* wurtzite-structure GaN with 25% of its cation sites occupied by Sc, (0001) film, εxx = εyy = 0%, single SQS cell (Ga₃₆Sc₁₂N₄₈), single ferroelectric domain: LDA (remark: not checked against measurements) piezoelectric constant e33 1.58 C/m2, piezoelectric constant e31 -0.56 C/m2, piezoelectric constant e15 -0.29 C/m2, e31,f piezoelectric coefficient of a substrate-clamped film -1.29 C/m2
* (Ca, Hf)-codoped w-GaN with Ca on 16.7% and Hf on 16.7% of cation sites, (0001) film, εxx = εyy = -2%, single SQS cell (Ga₃₂Ca₈Hf₈N₄₈), single ferroelectric domain: r2SCAN+rVV10 (remark: not checked against measurements) piezoelectric constant e33 0.88 C/m2, piezoelectric constant e31 -0.70 C/m2, piezoelectric constant e15 -0.45 C/m2, e31,f piezoelectric coefficient of a substrate-clamped film -1.10 C/m2
* polar orthorhombic (Pca21) HfO2 with Ni on 3.12% of the cation sites and compensating vacancies on 1.56% of the O sites, stress-free, one quasi-random Hf31NiO63 cell, single domain, axis 1 the long one and 3 along the polarization as counted from fluorite: PBEsol (remark: not checked against measurements) piezoelectric constant e33 -1.19 C/m2, piezoelectric constant e31 -1.38 C/m2, piezoelectric constant e32 -1.30 C/m2, piezoelectric constant e15 -0.21 C/m2, piezoelectric constant e24 0.64 C/m2
* Y,Ti-codoped polar orthorhombic (Pca2_1) ZrO₂ with Y on 6.25% and Ti on 3.12% of the cation sites and compensating vacancies on 1.56% of the O sites, zero stress, single Zr₂₉Y₂TiO₆₃ SQS, single domain, axis 1 ∥ long axis, axis 3 ∥ P (fluorite reference): PBEsol (remark: not checked against measurements; functionals disagree widely) piezoelectric constant e33 -1.38 C/m2
* wurtzite GaN with Mg on 8.33% of the cation sites and Zr on 8.33% of the cation sites, (0001) film at +2% biaxial strain, one quasi-random Ga40Mg4Zr4N48 cell, single domain: r²SCAN (remark: not checked against measurements) piezoelectric constant e33 1.51 C/m2, piezoelectric constant e31 -0.28 C/m2, piezoelectric constant e15 -0.17 C/m2, e31,f piezoelectric coefficient of a substrate-clamped film -0.79 C/m2
* wurtzite-structure GaN with 4.17% of its cation sites occupied by Yb, zero stress, single Ga₄₆Yb₂N₄₈ SQS, monodomain state: r²SCAN (remark: not checked against measurements) piezoelectric constant e33 0.82 C/m2, piezoelectric constant e31 -0.43 C/m2, piezoelectric constant e15 -0.29 C/m2, e31,f piezoelectric coefficient of a substrate-clamped film -0.65 C/m2
* wurtzite AlN with Gd on 33.3% of the cation sites, stress-free, one quasi-random Al32Gd16N48 cell, single domain: r2SCAN+rVV10 (remark: not checked against measurements) piezoelectric constant e33 1.81 C/m2, piezoelectric constant e31 -0.78 C/m2, piezoelectric constant e15 -0.47 C/m2, e31,f piezoelectric coefficient of a substrate-clamped film -1.69 C/m2
* polar orthorhombic (Pca21) HfO2 with Gd on 6.25% of the cation sites and compensating vacancies on 1.56% of the O sites, (111) film at +3% biaxial strain, one quasi-random Hf30Gd2O63 cell, single domain, axis 1 the long one and 3 along the polarization as counted from fluorite: r2SCAN+rVV10 (remark: not checked against measurements; functionals disagree widely) piezoelectric constant e33 -2.19 C/m2
* (Li, Hf)-codoped w-AlN with Li on 8.33% and Hf on 16.7% of cation sites, zero stress, single Al₃₆Hf₈Li₄N₄₈ SQS, monodomain state: PBEsol (remark: not checked against measurements) piezoelectric constant e33 2.50 C/m2, piezoelectric constant e31 -0.65 C/m2, piezoelectric constant e15 -0.40 C/m2, e31,f piezoelectric coefficient of a substrate-clamped film -2.05 C/m2
* Pca2₁ Hf₀.₅Zr₀.₅O₂ with 6.25% Sn on the cation sites, (001) layer strained biaxially by 0%, random alloy modelled by a single Hf₁₅Zr₁₅Sn₂O₆₄ SQS, no domain walls, long axis as 1 and polarization direction as 3, fluorite taken as the nonpolar reference: r2SCAN+rVV10 (remark: not checked against measurements) piezoelectric constant e33 -1.80 C/m2, piezoelectric constant e31 -2.19 C/m2, piezoelectric constant e32 -1.81 C/m2, piezoelectric constant e15 -0.34 C/m2, piezoelectric constant e24 0.58 C/m2
* (Mg, Si)-codoped w-AlN with Mg on 25% and Si on 25% of cation sites, zero stress, single Al₂₄Mg₁₂Si₁₂N₄₈ SQS, monodomain state: PBEsol (remark: not checked against measurements) piezoelectric constant e33 1.54 C/m2, piezoelectric constant e31 -0.59 C/m2, piezoelectric constant e15 -0.31 C/m2, e31,f piezoelectric coefficient of a substrate-clamped film -1.10 C/m2
* wurtzite AlN with Mg on 8.33% of the cation sites and Si on 8.33% of the cation sites, (0001) film at +1% biaxial strain, one quasi-random Al40Mg4Si4N48 cell, single domain: PBEsol (remark: not checked against measurements) piezoelectric constant e33 1.78 C/m2, piezoelectric constant e31 -0.57 C/m2, piezoelectric constant e15 -0.28 C/m2, e31,f piezoelectric coefficient of a substrate-clamped film -1.18 C/m2
* Pca2₁ HfO₂ with 6.25% Ce on the cation sites, (111) layer strained biaxially by +2%, random alloy modelled by a single Hf₃₀Ce₂O₆₄ SQS, no domain walls, long axis as 1 and polarization direction as 3, fluorite taken as the nonpolar reference: LDA (remark: not checked against measurements) piezoelectric constant e33 -1.39 C/m2, piezoelectric constant e31 -1.79 C/m2, piezoelectric constant e32 -1.45 C/m2, piezoelectric constant e15 -0.25 C/m2, piezoelectric constant e24 0.74 C/m2
* wurtzite Al0.75Sc0.25N with Ga on 8.33% of the cation sites, (0001) film at -3% biaxial strain, one quasi-random Al32Sc12Ga4N48 cell, single domain: r2SCAN+rVV10 (remark: not checked against measurements) piezoelectric constant e33 1.29 C/m2, piezoelectric constant e31 -0.78 C/m2, piezoelectric constant e15 -0.51 C/m2, e31,f piezoelectric coefficient of a substrate-clamped film -1.30 C/m2
* wurtzite-structure Ga₀.₇₅Sc₀.₂₅N with 4.17% of its cation sites occupied by Lu, zero stress, single Ga₃₄Sc₁₂Lu₂N₄₈ SQS, monodomain state: LDA (remark: not checked against measurements) piezoelectric constant e33 1.74 C/m2, piezoelectric constant e31 -0.56 C/m2, piezoelectric constant e15 -0.29 C/m2, e31,f piezoelectric coefficient of a substrate-clamped film -1.45 C/m2
* Ca/Ta co-substituted Pca2₁ ZrO₂ (Ca on 3.12% of cation sites, Ta on 6.25% of cation sites), zero stress, single Zr₂₉Ta₂CaO₆₄ SQS, single domain, axis 1 ∥ long axis, axis 3 ∥ P (fluorite reference): PBEsol (remark: not checked against measurements) piezoelectric constant e33 -1.50 C/m2, piezoelectric constant e31 -1.64 C/m2, piezoelectric constant e32 -1.74 C/m2, piezoelectric constant e15 -0.24 C/m2, piezoelectric constant e24 0.80 C/m2